Computed values

With DFT-HSE06, we obtain for As on Si's site in β-Si3N4 (space group P63/m) (charge 0, spin 1/2, about Cs symmetry, nucleus: N with 2 Si at 1.73 Å and 1 As at 1.84 Å, 1.84 Å from the atom with the most spin) (remark: this charge is never the stable one) a local p-channel spin population (PAW-sphere projection) of 0.040 electrons.
With DFT-HSE06, we obtain for the As_Si-P_Si associate in low quartz (SiO2) (charge +1, spin 1/2, about C1 symmetry, nucleus: O with 1 Si at 1.64 Å and 1 As at 1.72 Å, 1.72 Å from the atom with the most spin) (remark: this charge is never the stable one) a local p-channel spin population (PAW-sphere projection) of 0.030 electrons.
With DFT-HSE06, we obtain for a Mn_Hf center in monoclinic HfO2 (space group P2_1/c) (charge 0, spin 3/2, about C1 symmetry, nucleus: O with 1 Mn at 1.86 Å and 2 Hf at 2.08 to 2.09 Å, 1.86 Å from the atom with the most spin) a local p-channel spin population (PAW-sphere projection) of -0.058 electrons.